First-principles data

The etch step (*Si)2(*SiF)SiF + H2O(g) → (*Si)2SiF(OH) + *SiHF (H2O breaking the Si-Si dimer bond) on Si(100)-(2×1), with one F on each dimer atom (1.18 nm² cell) was studied in HSE06-D3(BJ)//r²SCAN+rVV10 (remark: r2SCAN+rVV10 missed its lab check on barriers), where its E_a (from the adsorbed state) equals 1.10 eV, its energy of the transition state with respect to the infinitely separated reactants equals 0.68 eV and its E_a,rev equals 1.81 eV.